Simulation summary

| Formula | System | Theory | Remark | log10 of the net turnover frequency in s⁻¹ at 150 °C, neglecting competing reactions | log10 of the net turnover frequency in s⁻¹ at 250 °C, neglecting competing reactions | log10 of the net turnover frequency in s⁻¹ at 350 °C, neglecting competing reactions |
|---|---|---|---|---|---|---|
| a-Si₃N₄ surface bearing 4.3 NH₂ groups and 4.3 NH groups per nm² | reaction Mo(cht)(CO)3 → Mo(cht)(CO)2* + CO (Mo(cht)(CO)3 = tricarbonyl(cycloheptatriene)molybdenum) at a full inhibitor layer of butanal (bound by butanal → C4H8O*; 0.9 per nm²), A = 1.16 nm², P = 10 Pa | transition-state theory on ωB97M-V//r2SCAN+rVV10 | not checked against measurements; an unconfirmed saddle; its edge-sharing tetrahedra may be unusually reactive; one patch of a glass that a learned potential made; the slab has a lower form; with estimated vibrations | -7.7 | -6.5 | -5.7 |